Simulation summary

Calculations on KNbO3 (P4mm) (kelvin: 425) with dynamics in feram yield a TC (feram) of 412 K and a spontaneous polarization Ps at 425 K from feram of 0.0 μC/cm2.